{"formula": "amorphous InGaZnO4 (cooled at 270 K/ps)", "case": "Ga atom (bonded to 4 O; 3.47 Å from the defect) at an O vacancy holding one H (charge -1; as H on metal; the missing O was bonded to 1 In and 3 Zn; nearest metals In at 1.6 Å, In at 1.8 Å, Zn at 2.0 Å, Zn at 3.6 Å and In at 3.9 Å)", "xc": "LAK on r2SCAN geometries", "remark": "such values missed their lab check; a learned potential made the glass; metals trap two of the electrons, and in HSE06 such forms are almost never as stable as charge +1; includes a lasting rearrangement of the glass", "⁷¹Ga C_Q [MHz]": -10.8}